{"compound": "missing O atom near the interface of amorphous ZrO2 with amorphous SiO2", "system": "0.6 Å into the amorphous ZrO2 from interface 2, at a site bonded to 1 Si + 2 Zr", "method": "hybrid DFT (HSE06)", "remark": "one site in one model; one charge is only metastable; the defect moves or rebonds away from this site; a nearby site is lower; a lower state of another sort isn't counted; a lower structure may be missing; this method missed its lab check", "transition level above valence band of amorphous ZrO2 (+2/+1) [eV]": 6.16, "transition level below conduction band of amorphous ZrO2 (+2/+1) [eV]": -1.10, "transition level above valence band of amorphous SiO2 (+2/+1) [eV]": 6.63, "transition level below conduction band of amorphous SiO2 (+2/+1) [eV]": 0.84}
{"compound": "V_O + F near the interface of a-ZrO2 on a-Al2O3", "system": "0.1 Å into the amorphous Al2O3 from interface 1", "method": "TASK", "remark": "one site in one model; the same calculation in HSE06 missed its lab check", "transition level above valence band of amorphous ZrO2 (+1/0) [eV]": 4.23}